DFT results

Crystal, Symmetry, Theory, Result
C5H5NO4S, P212121, r2SCAN+rVV10, distance between the nearest hydrogen and oxygen atoms 1.01 Å; distance between the nearest hydrogen and nitrogen atoms 1.03 Å; distance between the nearest carbon and hydrogen atoms 1.08 Å; distance between the nearest carbon and oxygen atoms 1.31 Å; closest C–C contact distance 1.37 Å; distance between the nearest oxygen and sulfur atoms 1.45 Å
In2S3, C2/m, r2SCAN, distance between the nearest indium and sulfur atoms 2.57 Å
CoPd12In3, P4/mmm, r2SCAN, distance between the nearest cobalt and palladium atoms 2.70 Å; closest Pd–Pd contact distance 2.70 Å; distance between the nearest palladium and indium atoms 2.81 Å
Ti2Nb6Rh, C2/m, r2SCAN, distance between the nearest titanium and rhodium atoms 2.63 Å; closest Nb–Nb contact distance 2.69 Å
LiZnH3, P21/m, r2SCAN+rVV10, distance between the nearest zinc and hydrogen atoms 1.61 Å; distance between the nearest lithium and hydrogen atoms 1.83 Å
SrCaMgSbAs, Cmc21, r2SCAN+rVV10, distance between the nearest magnesium and arsenic atoms 2.65 Å; distance between the nearest magnesium and antimony atoms 2.91 Å; distance between the nearest calcium and arsenic atoms 2.99 Å; distance between the nearest strontium and arsenic atoms 3.07 Å
MnMo6Te6, C2/m, r2SCAN+rVV10, closest Mo–Mo contact distance 2.63 Å; distance between the nearest manganese and tellurium atoms 2.79 Å; distance between the nearest molybdenum and tellurium atoms 2.79 Å
C24H44N2O4, P-1, r2SCAN+rVV10, distance between the nearest hydrogen and oxygen atoms 1.02 Å; distance between the nearest carbon and hydrogen atoms 1.08 Å; distance between the nearest carbon and oxygen atoms 1.22 Å; distance between the nearest carbon and nitrogen atoms 1.33 Å